Relaxed structures from a DFT study of these cases:
- triisobutylaluminium adsorbed on a full inhibitor layer of (dimethylamino)trimethylsilane (bound by SiMe3(NMe2) → SiC5H14N* + ½ H2; 2.0 per nm²) on bare Mo(110)
- the reaction Al(iBu)3 → C12H26Al* + H* (by C-H scission; Al(iBu)3 = triisobutylaluminium) at a full inhibitor layer of (dimethylamino)trimethylsilane (bound by SiMe3(NMe2) → SiC5H14N* + ½ H2; 2.0 per nm²) on bare Mo(110)
- the reaction [C5H14NSi]* + Al(iBu)3 → iBu* + [C5H14NSi]Al(iBu)2* (Al(iBu)3 = triisobutylaluminium) at a full inhibitor layer of (dimethylamino)trimethylsilane (bound by SiMe3(NMe2) → SiC5H14N* + ½ H2; 2.0 per nm²) on bare Mo(110)
- triisobutylaluminium adsorbed on a full inhibitor layer of (dimethylamino)trimethylsilane (bound by SiMe3(NMe2) → SiC5H14N* + ½ H2; 2.0 per nm²), less one molecule per cell, on bare Mo(110)
- the reaction Al(iBu)3 → Al(iBu)2* + iBu* (Al(iBu)3 = triisobutylaluminium) at a full inhibitor layer of (dimethylamino)trimethylsilane (bound by SiMe3(NMe2) → SiC5H14N* + ½ H2; 2.0 per nm²), less one molecule per cell, on bare Mo(110)

They can include metastable forms and reference structures, such as a clean host or a free molecule. Learned potentials proposed many of the starting structures, and made any amorphous part.

A slab (AlC27H69Mo88N3Si3), relaxed in r2SCAN+rVV10 with the first 44 atoms held:
191
Lattice="12.9631 0 0 -6.1003 11.8623 0 0 0 32.5" pbc="T T F"
Mo 6.482 0 6
Mo 9.15 0.539 6
Mo 11.819 1.078 6
Mo 1.525 1.618 6
Mo 4.194 2.157 6
Mo 6.863 2.696 6
Mo 9.532 3.235 6
Mo -0.762 3.774 6
Mo 1.906 4.314 6
Mo 4.575 4.853 6
Mo 7.244 5.392 6
Mo -3.05 5.931 6
Mo -0.381 6.47 6
Mo 2.288 7.01 6
Mo 4.957 7.549 6
Mo 7.625 8.088 6
Mo -2.669 8.627 6
Mo 0 9.166 6
Mo 2.669 9.706 6
Mo 5.338 10.245 6
Mo -4.957 10.784 6
Mo -2.288 11.323 6
Mo 0 0 8.223
Mo 2.669 0.539 8.223
Mo 5.338 1.078 8.223
Mo 8.007 1.618 8.223
Mo 10.676 2.157 8.223
Mo 0.381 2.696 8.223
Mo 3.05 3.235 8.223
Mo 5.719 3.774 8.223
Mo 8.388 4.314 8.223
Mo -1.906 4.853 8.223
Mo 0.763 5.392 8.223
Mo 3.431 5.931 8.223
Mo 6.1 6.47 8.223
Mo 8.769 7.01 8.223
Mo -1.525 7.549 8.223
Mo 1.144 8.088 8.223
Mo 3.813 8.627 8.223
Mo 6.482 9.166 8.223
Mo -3.813 9.706 8.223
Mo -1.144 10.245 8.223
Mo 1.525 10.784 8.223
Mo 4.194 11.323 8.223
Mo -0.759 3.759 10.424
Mo 4.959 7.542 10.449
Mo 7.604 8.1 10.441
Mo 6.48 0.004 10.453
Mo 9.148 0.536 10.463
Mo 11.824 1.084 10.456
Mo 1.532 1.624 10.471
Mo 4.192 2.139 10.465
Mo 6.88 2.707 10.475
Mo 9.541 3.242 10.469
Mo 1.896 4.305 10.465
Mo 4.569 4.84 10.452
Mo 7.242 5.394 10.472
Mo 9.905 5.914 10.47
Mo -0.387 6.456 10.472
Mo 2.298 7.028 10.456
Mo -2.679 8.619 10.465
Mo -0.002 9.176 10.45
Mo 2.674 9.712 10.466
Mo 5.333 10.224 10.462
Mo -4.947 10.798 10.471
Mo -2.283 11.319 10.451
Mo 12.947 0.02 12.587
Mo 5.338 1.074 12.593
Mo 8.027 1.632 12.584
Mo 10.717 2.23 12.579
Mo 3.022 3.285 12.633
Mo 5.684 3.775 12.582
Mo -1.965 4.899 12.622
Mo 0.773 5.42 12.573
Mo 3.444 5.947 12.573
Mo 6.116 6.447 12.578
Mo 8.754 6.992 12.58
Mo -1.477 7.579 12.631
Mo 1.148 8.098 12.581
Mo 6.48 9.16 12.567
Mo -3.806 9.7 12.58
Mo -1.115 10.216 12.559
Mo 4.171 11.385 12.586
Mo 2.686 0.506 12.684
Mo 0.411 2.686 12.665
Mo 3.8 8.598 12.723
Mo 1.545 10.742 12.655
Mo 8.335 4.237 12.784
C -2.61 6.42 14.321
H -3.585 7.027 14.491
C 2.681 11.383 14.512
C 1.557 3.088 14.603
H 3.779 11.676 14.604
H 2.658 3.357 14.698
H -1.866 7.133 14.772
H 6.489 11.829 14.93
H 8.298 0.386 14.994
H 4.918 0.343 15.052
N 2.805 0.464 15.084
H 1.096 3.95 15.106
H 5.926 8.389 15.134
N 3.834 8.708 15.135
N 8.425 4.375 15.2
H 5.438 10.092 15.23
H -2.622 10.332 15.25
H -4.388 10.508 15.216
H 4.282 1.985 15.314
H -1.493 3.192 15.312
H 0.639 8.404 15.322
H 9.176 2.406 15.41
H 6.336 4.653 15.36
H 7.273 6.152 15.368
H 4.319 6.673 15.41
H 2.583 7.011 15.402
H 7.411 2.555 15.504
C 4.128 0.931 15.554
C 5.195 9.087 15.573
C -3.461 10.949 15.596
Si 1.487 1.565 15.671
C 7.257 5.12 15.728
Si 9.987 5.181 15.661
C 3.552 7.387 15.732
Si 2.621 9.949 15.696
C -0.081 0.554 15.813
C 8.36 3.021 15.792
H 12.037 1.208 16.038
C -1.666 3.933 16.095
C 0.97 9.148 16.052
H 0.205 9.931 16.06
H -0.729 4.484 16.22
H 4.238 0.785 16.637
H 6.894 11.71 16.644
H 5.287 9.044 16.665
H -3.476 10.927 16.696
H 7.251 5.114 16.825
H 3.556 7.451 16.835
H 8.413 3.061 16.89
H 11.067 3.437 17.044
H 0.993 8.688 17.046
H 9.024 6.98 17.142
C 9.714 6.141 17.255
H 4.125 11.146 17.331
H 2.351 5.123 17.445
C 3.188 10.585 17.378
C 1.872 1.979 17.466
H 4.907 3.95 17.465
H 1.216 6.478 17.479
H 2.731 2.642 17.572
H -2.283 6.545 17.573
H 6.467 7.246 17.577
H 7.509 9.46 17.621
H 6.313 1.864 17.745
H 2.416 11.265 17.754
H 1.009 2.484 17.91
H 0.665 4.849 17.873
C 1.496 5.548 17.982
H 2.06 1.079 18.059
H 9.344 5.508 18.068
H 3.301 9.79 18.122
C 4.932 4.137 18.549
H 7.079 4.024 18.724
C 6.302 7.206 18.664
C 7.499 9.433 18.714
C 6.321 2.029 18.825
Al 4.723 6.061 18.922
H 5.392 9.145 18.905
H 4.064 3.599 18.954
H 7.188 6.673 19.043
H -4.526 8.971 19.039
H 7.486 10.465 19.08
H 7.241 1.595 19.229
C 6.203 3.517 19.151
H 2.769 7.722 19.188
C 6.306 8.63 19.232
H 5.474 1.481 19.25
C 1.804 5.804 19.454
C 3.011 6.74 19.622
H 0.275 7.313 19.719
H 2.05 4.837 19.914
H -0.292 5.67 20.048
C 0.559 6.349 20.154
C 6.238 3.735 20.662
H 3.157 6.95 20.693
C 6.299 8.607 20.757
H 6.238 4.803 20.917
H 5.36 3.282 21.133
H 7.128 3.296 21.118
H 5.423 8.08 21.145
H 7.19 8.095 21.133
H 0.739 6.506 21.219
H 6.292 9.616 21.175

A slab (AlC27H69Mo88N3Si3), relaxed in r2SCAN+rVV10 with the first 44 atoms held:
191
Lattice="12.9631 0 0 -6.1003 11.8623 0 0 0 32.5" pbc="T T F"
Mo 6.482 0 6
Mo 9.15 0.539 6
Mo 11.819 1.078 6
Mo 1.525 1.618 6
Mo 4.194 2.157 6
Mo 6.863 2.696 6
Mo 9.532 3.235 6
Mo -0.762 3.774 6
Mo 1.906 4.314 6
Mo 4.575 4.853 6
Mo 7.244 5.392 6
Mo -3.05 5.931 6
Mo -0.381 6.47 6
Mo 2.288 7.01 6
Mo 4.957 7.549 6
Mo 7.625 8.088 6
Mo -2.669 8.627 6
Mo 0 9.166 6
Mo 2.669 9.706 6
Mo 5.338 10.245 6
Mo -4.957 10.784 6
Mo -2.288 11.323 6
Mo 0 0 8.223
Mo 2.669 0.539 8.223
Mo 5.338 1.078 8.223
Mo 8.007 1.618 8.223
Mo 10.676 2.157 8.223
Mo 0.381 2.696 8.223
Mo 3.05 3.235 8.223
Mo 5.719 3.774 8.223
Mo 8.388 4.314 8.223
Mo -1.906 4.853 8.223
Mo 0.763 5.392 8.223
Mo 3.431 5.931 8.223
Mo 6.1 6.47 8.223
Mo 8.769 7.01 8.223
Mo -1.525 7.549 8.223
Mo 1.144 8.088 8.223
Mo 3.813 8.627 8.223
Mo 6.482 9.166 8.223
Mo -3.813 9.706 8.223
Mo -1.144 10.245 8.223
Mo 1.525 10.784 8.223
Mo 4.194 11.323 8.223
Mo -0.758 3.759 10.426
Mo 4.959 7.542 10.449
Mo 7.603 8.101 10.441
Mo -0.002 9.176 10.449
Mo 6.482 0.005 10.454
Mo 9.149 0.537 10.462
Mo 11.824 1.084 10.455
Mo 1.532 1.624 10.47
Mo 4.193 2.138 10.466
Mo 6.88 2.709 10.477
Mo 9.54 3.241 10.469
Mo 1.897 4.306 10.464
Mo 4.57 4.84 10.452
Mo 7.242 5.393 10.471
Mo 9.905 5.913 10.469
Mo -0.386 6.457 10.473
Mo 2.298 7.029 10.455
Mo -2.679 8.618 10.464
Mo 2.674 9.712 10.465
Mo 5.334 10.223 10.46
Mo -4.945 10.799 10.47
Mo -2.283 11.318 10.451
Mo 12.951 0.021 12.585
Mo 5.337 1.074 12.593
Mo 8.031 1.63 12.59
Mo 10.721 2.232 12.58
Mo 3.023 3.287 12.628
Mo 5.687 3.777 12.582
Mo -1.966 4.899 12.624
Mo 0.776 5.422 12.574
Mo 3.446 5.952 12.573
Mo 6.115 6.448 12.58
Mo 8.751 6.99 12.579
Mo -1.479 7.58 12.628
Mo 1.148 8.102 12.582
Mo 6.478 9.161 12.565
Mo -3.807 9.701 12.58
Mo -1.12 10.217 12.561
Mo 4.172 11.387 12.582
Mo 2.683 0.507 12.687
Mo 0.413 2.684 12.665
Mo 3.796 8.601 12.727
Mo 1.541 10.742 12.651
Mo 8.338 4.235 12.788
C -2.613 6.432 14.318
H -3.59 7.039 14.486
C 2.675 11.412 14.495
C 1.56 3.107 14.597
H 3.777 11.696 14.588
H 2.662 3.373 14.69
H -1.871 7.152 14.764
H 6.518 11.826 14.947
H 4.92 0.36 15.05
H 8.299 0.421 14.973
N 2.806 0.483 15.087
H 1.103 3.972 15.1
H 5.911 8.408 15.144
N 3.82 8.734 15.138
N 8.435 4.382 15.208
H 5.429 10.111 15.226
H -4.387 10.528 15.235
H 4.285 2.003 15.309
H -1.459 3.235 15.322
H 0.625 8.44 15.34
H -2.622 10.351 15.263
H 9.207 2.423 15.433
H 6.345 4.643 15.366
H 7.268 6.15 15.364
H 4.293 6.697 15.429
H 2.559 7.045 15.417
H 7.439 2.553 15.518
C 4.13 0.95 15.552
C 5.182 9.11 15.577
C -3.46 10.97 15.608
Si 1.49 1.588 15.671
C 7.261 5.12 15.731
Si 9.991 5.203 15.666
C 3.529 7.418 15.745
Si 2.611 9.985 15.688
C -0.077 0.577 15.821
C 8.382 3.031 15.807
H 12.032 1.23 16.01
H 0.195 9.982 16.049
C -1.645 3.973 16.106
C 0.958 9.196 16.057
H -0.717 4.538 16.235
H 4.243 0.806 16.635
H 5.271 9.076 16.669
H -3.469 10.958 16.709
H 6.888 11.757 16.672
H 7.254 5.122 16.828
H 3.533 7.49 16.848
H 8.429 3.078 16.905
H 11.092 3.472 17.053
H 9.009 7 17.132
H 0.977 8.754 17.059
C 9.708 6.17 17.253
H 4.122 11.201 17.299
C 3.187 10.638 17.361
C 1.881 2.022 17.459
H 4.85 4.04 17.465
H 2.276 5.168 17.546
H 1.173 6.549 17.55
H 2.751 2.672 17.553
H -2.294 6.588 17.568
H 6.462 7.29 17.565
H 7.518 9.495 17.575
H 6.243 1.944 17.717
H 2.416 11.32 17.734
H 1.026 2.55 17.892
H 0.593 4.951 18.023
H 2.053 1.129 18.069
H 9.345 5.54 18.071
C 1.444 5.633 18.084
H 3.309 9.852 18.112
C 4.882 4.221 18.55
H 7.028 4.079 18.724
C 6.307 7.259 18.654
C 7.536 9.468 18.668
C 6.244 2.093 18.8
Al 4.707 6.146 18.927
H 5.429 9.213 18.909
H 4.006 3.695 18.955
H 7.185 6.711 19.027
H -4.489 8.991 18.969
H 7.548 10.5 19.034
C 6.145 3.578 19.145
H 5.386 1.551 19.21
H 7.154 1.641 19.205
H 2.777 7.833 19.175
C 6.343 8.685 19.216
C 1.793 5.941 19.537
C 3.017 6.865 19.641
H 0.295 7.484 19.78
H 2.037 4.989 20.029
H -0.288 5.866 20.191
C 0.576 6.534 20.246
C 6.182 3.78 20.658
H 3.19 7.115 20.699
C 6.372 8.666 20.741
H 6.194 4.845 20.923
H 5.299 3.332 21.124
H 7.067 3.326 21.109
H 7.266 8.146 21.096
H 5.499 8.149 21.151
H 6.386 9.676 21.156
H 0.787 6.731 21.299

A slab (AlC27H69Mo88N3Si3), relaxed in r2SCAN+rVV10 with the first 44 atoms held:
191
Lattice="12.9631 0 0 -6.1003 11.8623 0 0 0 32.5" pbc="T T F"
Mo 6.482 0 6
Mo 9.15 0.539 6
Mo 11.819 1.078 6
Mo 1.525 1.618 6
Mo 4.194 2.157 6
Mo 6.863 2.696 6
Mo 9.532 3.235 6
Mo -0.762 3.774 6
Mo 1.906 4.314 6
Mo 4.575 4.853 6
Mo 7.244 5.392 6
Mo -3.05 5.931 6
Mo -0.381 6.47 6
Mo 2.288 7.01 6
Mo 4.957 7.549 6
Mo 7.625 8.088 6
Mo -2.669 8.627 6
Mo 0 9.166 6
Mo 2.669 9.706 6
Mo 5.338 10.245 6
Mo -4.957 10.784 6
Mo -2.288 11.323 6
Mo 0 0 8.223
Mo 2.669 0.539 8.223
Mo 5.338 1.078 8.223
Mo 8.007 1.618 8.223
Mo 10.676 2.157 8.223
Mo 0.381 2.696 8.223
Mo 3.05 3.235 8.223
Mo 5.719 3.774 8.223
Mo 8.388 4.314 8.223
Mo -1.906 4.853 8.223
Mo 0.763 5.392 8.223
Mo 3.431 5.931 8.223
Mo 6.1 6.47 8.223
Mo 8.769 7.01 8.223
Mo -1.525 7.549 8.223
Mo 1.144 8.088 8.223
Mo 3.813 8.627 8.223
Mo 6.482 9.166 8.223
Mo -3.813 9.706 8.223
Mo -1.144 10.245 8.223
Mo 1.525 10.784 8.223
Mo 4.194 11.323 8.223
Mo 6.466 -0.001 10.449
Mo 9.144 0.542 10.447
Mo 1.527 1.641 10.439
Mo -0.765 3.78 10.404
Mo -0.008 9.159 10.441
Mo -2.301 11.272 10.427
Mo 11.826 1.08 10.457
Mo 4.199 2.162 10.478
Mo 6.867 2.713 10.473
Mo 9.559 3.237 10.466
Mo 1.915 4.329 10.458
Mo 4.573 4.868 10.467
Mo 7.238 5.371 10.488
Mo 9.899 5.925 10.472
Mo -0.396 6.455 10.461
Mo 2.296 7.017 10.46
Mo 4.965 7.545 10.454
Mo 7.635 8.1 10.485
Mo -2.687 8.621 10.473
Mo 2.671 9.71 10.453
Mo 5.35 10.221 10.451
Mo -4.955 10.802 10.483
Mo 0.388 2.717 12.542
Mo 4.189 11.376 12.535
Mo 5.274 1.023 12.556
Mo 8.056 1.565 12.586
Mo 10.732 2.24 12.593
Mo 3.12 3.309 12.624
Mo -1.938 4.87 12.632
Mo 0.806 5.427 12.626
Mo 3.489 5.924 12.633
Mo 6.105 6.473 12.614
Mo 8.738 6.962 12.614
Mo -1.492 7.537 12.586
Mo 1.13 8.115 12.553
Mo 6.469 9.181 12.596
Mo -1.157 10.256 12.577
Mo 1.505 10.742 12.611
Mo 2.624 0.572 12.657
Mo 8.352 4.274 12.713
Mo 3.735 8.621 12.697
Mo 6.781 11.831 12.651
Mo 5.787 3.777 12.824
Mo -3.827 9.704 12.763
H 6.386 2.065 13.559
C 1.888 2.166 14.042
C 2.664 11.592 14.351
H 3.783 11.858 14.442
H 2.746 2.787 14.492
C -2.265 6.156 14.489
C 7.182 3.836 14.647
H -1.848 7.212 14.569
H 0.466 4.453 14.666
H 0.689 6.274 14.696
H 8.33 0.637 14.798
H 7.834 4.724 14.842
H 9.642 6.291 14.82
H 1.211 2.146 14.906
H 5.714 8.46 14.928
H -1.506 10.612 14.916
H 12.465 0.149 14.983
H 11 3.015 15.025
N -3.501 9.907 15.041
Si -3.996 11.686 14.973
N 3.674 8.927 15.09
H 5.348 10.195 15.056
H -1.674 8.862 15.198
H 6.232 1.067 15.255
H 8.483 2.238 15.305
C 0.46 5.366 15.299
Al 5.668 5.067 15.433
C 5.078 9.21 15.425
C -2.097 9.836 15.436
H 3.952 6.886 15.485
H 2.266 7.403 15.49
H 0.503 9.04 15.467
H 7.671 8.957 15.58
C 7.595 2.756 15.693
Si 2.638 10.294 15.677
C -5.762 11.793 15.675
C 3.274 7.687 15.781
H 3.209 4.853 15.864
H -3.846 8.014 15.899
C -4.264 9.021 15.919
H 1.264 5.243 16.019
Si -1.26 5.583 15.998
C 6.531 1.726 16.074
H -0.715 2.441 16.146
C 11.243 2.879 16.091
H 3.898 3.294 16.095
H 7.769 6.211 16.229
C 0.989 9.652 16.229
H 6.94 10.888 16.22
H 4.129 0.623 16.308
H 6.548 7.42 16.264
H 0.329 0.749 16.399
H 5.636 2.233 16.431
C 4.033 4.344 16.382
H 0.343 10.509 16.435
C 3.054 0.534 16.459
H 10.535 2.155 16.514
H 5.266 9.155 16.504
H -1.97 10.015 16.512
C 6.739 6.393 16.56
H 2.67 1.529 16.686
N -1.805 4.144 16.783
H 8.863 4.126 16.806
H 6.899 1.099 16.893
H -0.861 7.848 16.906
H 3.324 7.799 16.873
C 8.06 3.414 16.988
H -4.242 9.379 16.96
H 4.403 11.489 17.019
H 1.09 9.077 17.153
C 3.445 11.003 17.221
C -1.206 6.903 17.322
H -3.218 11.772 17.344
H 7.238 3.933 17.479
H 2.776 11.757 17.646
H 8.428 2.655 17.686
H -2.182 7.076 17.779
H 1.825 3.59 17.85
C 3.816 4.469 17.906
H 1.821 5.357 17.926
H 3.608 10.244 17.993
C 6.719 6.359 18.111
H -0.505 6.626 18.114
C -1.687 3.962 18.22
H 4.217 5.428 18.247
C 2.332 4.46 18.284
H 8.793 5.727 18.322
H 4.824 7.433 18.292
H 4.099 2.387 18.432
H 8.549 7.475 18.412
H 5.591 3.318 18.472
H -0.706 3.557 18.512
H 6.325 5.404 18.473
H 6.261 8.444 18.467
H 10.512 3.257 18.566
C 4.523 3.364 18.686
C 8.126 6.506 18.693
C 5.837 7.46 18.696
H -1.839 4.9 18.75
H 2.198 4.419 19.369
H 4.404 3.509 19.763
H 8.114 6.452 19.786
H 5.766 7.376 19.784

A slab (AlC27H69Mo88N3Si3), relaxed in r2SCAN+rVV10 with the first 44 atoms held:
191
Lattice="12.9631 0 0 -6.1003 11.8623 0 0 0 32.5" pbc="T T F"
Mo 6.482 0 6
Mo 9.15 0.539 6
Mo 11.819 1.078 6
Mo 1.525 1.618 6
Mo 4.194 2.157 6
Mo 6.863 2.696 6
Mo 9.532 3.235 6
Mo -0.762 3.774 6
Mo 1.906 4.314 6
Mo 4.575 4.853 6
Mo 7.244 5.392 6
Mo -3.05 5.931 6
Mo -0.381 6.47 6
Mo 2.288 7.01 6
Mo 4.957 7.549 6
Mo 7.625 8.088 6
Mo -2.669 8.627 6
Mo 0 9.166 6
Mo 2.669 9.706 6
Mo 5.338 10.245 6
Mo -4.957 10.784 6
Mo -2.288 11.323 6
Mo 0 0 8.223
Mo 2.669 0.539 8.223
Mo 5.338 1.078 8.223
Mo 8.007 1.618 8.223
Mo 10.676 2.157 8.223
Mo 0.381 2.696 8.223
Mo 3.05 3.235 8.223
Mo 5.719 3.774 8.223
Mo 8.388 4.314 8.223
Mo -1.906 4.853 8.223
Mo 0.763 5.392 8.223
Mo 3.431 5.931 8.223
Mo 6.1 6.47 8.223
Mo 8.769 7.01 8.223
Mo -1.525 7.549 8.223
Mo 1.144 8.088 8.223
Mo 3.813 8.627 8.223
Mo 6.482 9.166 8.223
Mo -3.813 9.706 8.223
Mo -1.144 10.245 8.223
Mo 1.525 10.784 8.223
Mo 4.194 11.323 8.223
Mo 11.804 1.063 10.44
Mo -0.747 3.761 10.419
Mo 1.898 4.311 10.439
Mo -0.391 6.472 10.442
Mo 2.308 7.021 10.447
Mo 4.98 7.558 10.439
Mo 7.627 8.116 10.428
Mo 9.124 0.538 10.458
Mo 1.539 1.619 10.464
Mo 4.195 2.125 10.459
Mo 6.878 2.719 10.479
Mo 9.533 3.253 10.468
Mo 4.581 4.846 10.452
Mo 7.261 5.403 10.492
Mo 9.899 5.916 10.454
Mo -2.655 8.65 10.486
Mo 0.015 9.169 10.467
Mo 2.683 9.719 10.487
Mo 5.334 10.233 10.455
Mo -4.935 10.805 10.473
Mo -2.292 11.325 10.455
Mo 0.349 11.832 10.485
Mo 8.002 1.65 12.544
Mo 3.484 5.962 12.52
Mo -1.485 7.556 12.541
Mo 12.935 0.003 12.557
Mo 5.291 1.072 12.566
Mo 10.667 2.165 12.554
Mo 0.333 2.684 12.59
Mo 3.009 3.289 12.572
Mo 5.684 3.797 12.588
Mo -1.956 4.841 12.602
Mo 0.771 5.349 12.58
Mo 6.133 6.493 12.56
Mo 8.798 6.997 12.629
Mo 1.219 8.042 12.589
Mo 6.506 9.167 12.58
Mo -3.784 9.721 12.594
Mo 1.56 10.796 12.644
Mo 3.84 8.6 12.711
Mo 4.178 11.336 12.678
Mo 2.625 0.591 12.757
Mo 8.39 4.349 12.868
Mo -1.148 10.242 12.89
H -0.316 8.615 13.578
C 1.365 3.689 14.318
C 9.667 5.631 14.387
H 2.493 3.821 14.484
H -3.358 6.773 14.511
H -2.193 5.423 14.582
H 0.97 4.664 14.715
C 3.12 11.098 14.654
H 5.691 3.186 14.811
H 1.698 7.091 14.762
H 2.004 11.01 14.79
H 7.525 1.658 14.947
H 9.426 0.233 15.067
H -1.062 7.342 15.084
N 3.446 8.248 15.082
H 1.405 8.827 15.119
H 12.109 0.797 15.22
N 7.678 3.744 15.226
H 3.869 6.186 15.204
C -1.089 10.147 15.166
N 2.339 1.108 15.258
H 5.914 4.903 15.281
H 6.305 9.706 15.282
H 4.464 1.027 15.365
H 9.146 2.244 15.431
H 5.274 7.25 15.393
C 2.032 7.965 15.36
H -0.015 10.123 15.413
C 6.247 3.886 15.475
H -1.403 11.141 15.477
H -5.093 11.346 15.457
Si 1.094 2.371 15.613
C 8.077 2.379 15.583
H 11.627 2.428 15.612
H 3.779 2.615 15.624
C 4.222 7.132 15.642
H 7.283 7.028 15.741
H -3.405 10.939 15.692
C 3.629 1.556 15.829
H -2.845 9.064 15.813
Si 3.849 9.852 15.807
C -0.613 1.644 15.864
Si 8.736 5.037 15.864
C -4.158 11.695 15.89
C -1.206 7.745 16.093
C -1.79 9.152 16.116
C 5.675 9.859 16.164
H 1.871 7.712 16.416
H 5.973 3.599 16.503
H 7.821 2.135 16.625
C 7.736 6.453 16.553
H -1.852 7.038 16.63
H -0.231 7.726 16.586
H 5.963 10.809 16.62
H 4.102 7.066 16.736
H 3.66 1.395 16.915
H 12.214 1.364 16.916
H 10.49 3.567 16.908
H 5.9 9.075 16.892
H -4.275 11.805 16.98
H 8.419 7.135 17.072
C 9.799 4.343 17.239
C 1.474 3.143 17.288
H 2.384 3.748 17.296
H 6.964 6.155 17.267
H 1.931 10.045 17.415
H 0.639 3.803 17.544
C 3.02 9.984 17.492
C -1.731 9.667 17.581
H -2.238 10.635 17.647
H -2.566 5.146 17.68
H -0.673 9.881 17.8
H 9.182 3.922 18.038
H 3.363 10.908 17.968
H 1.55 2.401 18.088
H 7.836 9.767 18.117
H 3.271 9.163 18.17
H -0.268 5.999 18.303
H 0.746 8.239 18.715
H 1.927 6.946 18.965
Al -2.416 8.433 18.963
C 7.813 9.727 19.216
C -0.13 6.342 19.338
C 0.992 7.375 19.336
H 5.972 8.568 19.258
H 5.71 10.317 19.293
H 0.827 0.033 19.393
H -3.62 11.269 19.425
H 8.229 7.617 19.464
C 6.363 9.513 19.645
C -4.246 8.58 19.681
C -4.647 11.069 19.741
H 1.216 4.698 19.838
C -1.448 6.95 19.832
H -2.197 6.151 19.946
H -0.491 4.353 20.141
C 0.273 5.133 20.18
H 1.176 7.74 20.352
H 6.295 9.476 20.737
H -4.182 8.595 20.781
H -4.667 11.078 20.836
H -1.294 7.297 20.869
H 0.395 5.427 21.226
